BaMg2Bi2 (P-3m1); DFT-r2SCAN; net moment: 0.0 μB per atom
Zn16Hf7VO32 (C2/m); r2SCANh (remark: the magnetic order is undecided); net moment: 0.0 μB per atom
IrTe₂ (P3̄m1, No. 164); vdW-DF-cx; net moment: 0.0 μB per atom
AgCd₈Zn₂₃Te₃₂ (P4̄2m, No. 111); r2SCAN+rVV10; net moment: 0.0 μB per atom
NbAlB₄ (P6/mmm, No. 191); r2SCAN+rVV10; net moment: 0.0 μB per atom
CuPt-ordered InGaP2 (R3m); r2SCAN+rVV10; net moment: 0.0 μB per atom
Hg₁₂Sn (Im3̄, No. 204); r2SCAN+rVV10; net moment: 0.0 μB per atom
Ni₄InSb (P6̄m2, No. 187); DFT-r2SCAN; net moment: 0.0 μB per atom